First-principles data

According to r²SCAN, Mg5Sc2O8 [I4/mmm] has a density ρ of 3.65 g cm⁻³, an energy above the lowest-energy combination of other phases of 132 meV per atom and a cohesive energy per atom of 5.76 eV per atom.
According to r2SCAN+rVV10, CuGeAsTe [P2_1/c] has a hyperbolic bandwidth of 1.17 eV, a CIELAB chroma C*ab of 5, a CIE L* of 63, a red–green coordinate a* of -2, a b* of -4 and a minimum plasma energy over polarizations of 0.21 eV.
At the Boltzmann equation in r2SCAN, with Al's mass set to 69.7 level, CuAu-ordered GaAlN2 (temperature: 300, mass of: Al, mass: 69.7) shows an orientation-averaged phonon thermal conductivity at 300 K from the Boltzmann transport equation using r²SCAN and a modified mass for one element of 226.00 W/m·K, a maximum directional κL at 300 K from the r2SCAN phonon Boltzmann transport equation with one element's mass modified of 231.11 W/m·K, a lattice thermal conductivity along the least conductive direction at 300 K (BTE, r2SCAN, one element's atomic mass modified) of 215.78 W/m·K, a ratio of maximum to minimum directional lattice thermal conductivity at 300 K from the Boltzmann transport equation with r2SCAN and an altered atomic mass for one element of 1.07, an orientationally averaged lattice thermal conductivity κl at 300 K with monoisotopic elements and mass substitution on one species (Peierls–Boltzmann equation, r2SCAN) of 284.84 W/m·K and a mean fractional linewidth ⟨Γ/ω⟩ at T = 300 K from the phonon BTE (r2SCAN, one element assigned a different mass) of 0.18 %.
At the r²SCAN level, rutile iron dioxide (310) shows a specific surface energy of 0.60 J/m².
According to DD-r2SCANH with spin-orbit coupling, MgSiXe4F14 [I4] has a calculated energy band gap of 7.06 eV.
At the r²SCAN level, NaBaTiTaO6 [R3m] shows a density ρ of 6.40 g cm⁻³, an energy above the lowest-energy combination of other phases of 26 meV per atom and a cohesive energy per atom of 6.41 eV per atom.
At the Boltzmann transport with scattering in proportion to the density of states (r2SCAN's bands fitted to HSE06's, with spin-orbit coupling) level, 2H-copper aluminum oxide [P6_3/mmc] (temperature: 600, bands: hse06, doping: 21) shows an n-type Seebeck coefficient S (n = 10²¹ cm⁻³, T = 600 K, τ⁻¹ ∝ DOS) of -8 uV/K and a S (p-type, 10²¹ cm⁻³, 600 K, 1/τ ∝ DOS) of 317 uV/K.
At the HSE06 with spin-orbit coupling where it matters, at 300 K level, alpha-germanium telluride shows a density of states effective mass of holes calculated with the HSE06 hybrid functional of 0.99 m_e.